compound	system	theory	remark	result
the aqueous cleavage of the Si-Si bond of SiH-Si at a corner of a ten-atom cage cut from silicon and capped with H, as on a (111) face (a cluster model of silicon) by F⁻	3 further explicit waters, etchant at 1 mol/L, associative path	ωB97M-V/SMD//B3LYP-D4	this method missed its lab check	Gibbs energy of the reactant complex relative to the separated reactants (25 °C) 32.1 kJ/mol; Gibbs energy of the first transition state relative to the separated reactants (Si-F forms, 25 °C) 72.0 kJ/mol; Gibbs energy of the first intermediate relative to the separated reactants (adduct, 25 °C) 54.6 kJ/mol; Gibbs energy of the second intermediate relative to the separated reactants (with the bond broken and a new group on the center, 25 °C) 86.5 kJ/mol; Gibbs energy of the third intermediate relative to the separated reactants (with the bond broken and a new group on the center, 25 °C) 98.0 kJ/mol; Gibbs energy of the fourth transition state relative to the separated reactants (H transfer, 25 °C) 103.5 kJ/mol
gaseous Zn(SH)2	name: bis(sulfanyl)zinc	binary-encounter-Bethe (BEB) theory on Hartree-Fock orbitals with an ωB97M-V threshold	not checked against measurements	total electron-impact ionization cross section at 10 eV 0.0504 Å²; total electron-impact ionization cross section at 12 eV 0.889 Å²; total electron-impact ionization cross section at 15 eV 2.54 Å²; total electron-impact ionization cross section at 20 eV 5.18 Å²; total electron-impact ionization cross section at 30 eV 8.29 Å²; total electron-impact ionization cross section at 50 eV 10.5 Å²
one Al atom on a free-standing trigonal-prismatic (1H) WSe<sub>2</sub> monolayer lacking one Se atom in the upper face and the Se atom directly beneath it	-	HSE06+rVV10 on r²SCAN+rVV10 geometries	the same calculation in r2SCAN+rVV10 missed its lab check	binding energy (at its deepest site, against the free atom, positive if bound) 2.49 eV; energy relative to the free atom (at the transition state for passing through) -0.62 eV; energy relative to an adatom on the pristine sheet (at its deepest site) -1.45 eV; energy relative to an adatom on the pristine sheet (at the transition state for passing through) 0.42 eV
(3 3 10)[1-10] symmetric tilt boundary of C11b-WSi<sub>2</sub>	-	RPBE	not checked against measurements	grain boundary energy 2.016 J/m²
wurtzite GaN with In on 8.33% of the cation sites	(0001) film at -1% biaxial strain, one quasi-random Ga44In4N48 cell	r²SCAN+rVV10	-	mean Born effective charge of Ga (perpendicular to c) 2.63 e; mean Born effective charge of Ga (along c) 2.78 e; mean Born effective charge of In (perpendicular to c) 2.74 e; mean Born effective charge of In (along c) 2.89 e; mean Born effective charge of N (perpendicular to c) -2.64 e; mean Born effective charge of N (along c) -2.79 e
otherwise uncovered (10-10) surface of GaN	reaction H2(g) + CH3* → H* + CH4(g) (exchange with a surface group; the molecule's H atom bonds to the surface group's C atom, and the rest of the molecule stays on the surface) at a surface Ga atom, next to an H-covered N atom, in-plane cell area 1.32 nm²	RPBE//r²SCAN+rVV10	not checked against measurements	adsorption energy before reaction (negative if bound) 0.06 eV; reaction energy (from the separated reactants to the separated products) 0.15 eV; reaction energy (from the separated reactants to the adsorbed products, before desorption) 0.26 eV; desorption energy of the gaseous product -0.12 eV
V_O near the interfaces of SiO<sub>2</sub> on polar-terminated GaN	1.8 Å into the amorphous SiO2 from interface 2, the N face, (000-1), of GaN against SiO2, at a site bonded to 1 Ga + 1 Si	r2SCAN	one site in one model; a metastable level in HSE06; the defect moves or rebonds away from this site; not converged with the cell's size; the same calculation in HSE06 missed its lab check	transition level above valence band of GaN (+2/+1) 2.15 eV; transition level above valence band of GaN (+1/0) 0.77 eV
gas-phase reaction Mo(CO)5(NMe3) → Mo(CO)4(NMe3) + CO	-	PBE0-D3(BJ)	-	Mo-C distance to the leaving ligand in the reactant 2.039 Å; total Wiberg-Mayer bond order to the leaving ligand 0.83; relaxed force constant of the bond that breaks 205 N/m; Bader charge on the leaving ligand in the reactant -0.28 e; electronic dissociation energy to unrelaxed fragments 191 kJ/mol
Al(CH3CH(CH2)CH3)F2 adsorbed on Al-terminated γ-TiAl(110)	-	rev-vdW-DF2	this method missed its lab check	adsorption energy (negative if bound) -2.04 eV; formation energy (against Al(s), CH4(g), HF(g) and H2(g)) -2.16 eV
interstitial Mo in organosilicate glass (SiCOH) with a CH3/Si ratio of 2/3	+1 charge state, Fermi level at the middle of the gap, averaged over supercells using the most stable site in each	r²SCAN+rVV10 on r²SCAN geometries	not checked against measurements; the glass is a bond-switching model	solution energy (against bulk Mo) 4.23 eV; solution energy (against a free Mo atom) -1.75 eV
the gas-phase dissociative electron attachment e⁻ + ZrF4(py) → ZrF4⁻ + pyridine	py: pyridine	PBE0-D3(BJ)//ωB97X-D3(BJ)	not checked against measurements	thermochemical threshold energy at 0 K 0.46 eV
amorphous HfO<sub>2</sub> surface with an OH density of 6.7 nm⁻²	(cyclopentadienyl)tris(dimethylamido)hafnium adsorbed on a full inhibitor layer of acetic acid (bound by AcOH + OH* → C2H3O2* + H2O; 6.7 per nm²), slab cell with a surface area of 1.19 nm²	optB88-vdW//r²SCAN+rVV10	not checked against measurements; one patch of a glass that a learned potential made	molecular adsorption energy (negative if bound) -1.17 eV
CH<sub>4</sub> on the (10-11) surface of ruthenium	-	r²SCAN+rVV10//rev-vdW-DF2	the same calculation in rev-vdW-DF2 missed its lab check on binding energies	harmonic free energy of adsorption at 10 Pa (200 °C) 0.58 eV; harmonic free energy of adsorption at 10 Pa (300 °C) 0.75 eV; harmonic free energy of adsorption at 10 Pa (400 °C) 0.91 eV
aqueous cleavage of the Ge-S bond of Ge(OH)3-SGeH3 (a cluster model of sulfur-passivated germanium) by H2O2 (keeping its O-O bond)	associative pathway, 3 additional explicit waters, etchant concentration 1 mol/L	r²SCAN-D4/SMD//B3LYP-D4	this method missed its lab check	Gibbs energy of the product complex relative to the separated reactants (25 °C) 44.9 kJ/mol
tBuNH2 adsorbed on hydroxylated anatase TiO2(001), with 4.7 terminal OH per nm²	adsorbed as the whole molecule, 0.78 per square nanometre	rev-vdW-DF2//r²SCAN+rVV10	not checked against measurements; the real surface's reconstruction is left out; at best metastable, as a reacted form is lower in r2SCAN+rVV10	adsorption energy (negative if bound) -1.01 eV
AlN (aluminium nitride)	Be atom occupying an Al lattice site adjacent to a Mg atom occupying an Al lattice site, q = 0, point group C1	r2SCAN	-	mean distance from Be to 3 N neighbours (for the defect's Be) 1.698 Å; net spin moment 2 μB